{"formula": "BC₂N", "sg": "No. 17", "case": "uniaxial strain ∥ [001]: +2%", "xc": "PBEsol", "longest distance from B to its first shell of neighbours [Å]": 1.589, "mean transverse strain [%]": -0.254}
{"formula": "AlB3N4", "sg": "Pmm2", "xc": "rev-vdW-DF2", "longest distance from B to its first shell of neighbours [Å]": 1.501}
{"formula": "FeCoB₂", "sg": "No. 11", "case": "uniaxial strain ∥ [010]: +1.5%", "xc": "PBE", "longest distance from B to its first shell of neighbours [Å]": 1.835, "mean transverse strain [%]": -0.552}
{"formula": "Mg₃B₅C", "sg": "No. 38", "case": "-2.4% isotropic strain within the (010) plane", "xc": "PBE", "longest distance from B to its first shell of neighbours [Å]": 1.745, "strain normal to the (010) plane [%]": 0.517}